Compound  Symmetry  Theory  Remark  Magnetic moment per atom [μB/atom]
Th2Zn17-type Zn17Sm2  -  r²SCAN  4f moments left out  0.0
scandium ruthenium telluride Sc2RuTe2  I-42d, #122  r²SCAN  -  0.0
Se2Br2·H2O  P-1, #2  r2SCAN+D4  -  0.0
cesium rhodium arsenide CsRh2As2  I4/mmm, #139  GGA-PBEsol  -  0.0
RaN6 (radium azide)  P-1, #2  r²SCAN  -  0.0
MoCl4 (molybdenum tetrachloride)  C2/m, #12  r2SCAN+rVV10  -  0.2
YCoB2O6  R-3, #148  GGA-PBE  -  0.0
lithium iron niobium oxide LiFe2NbO6  Fdd2, #43  r²SCAN  -  0.0